Simulation summary

At the DFT (r2SCAN) level, the (001) surface of TiNiSi-type TiPtGe (t_film = 3.7 Å) shows a nearest-neighbor distance averaged over all atoms of 2.549 Å, a height difference between the highest and lowest nuclei in the film of 2.462 Å and a shortest interatomic contact of 2.511 Å.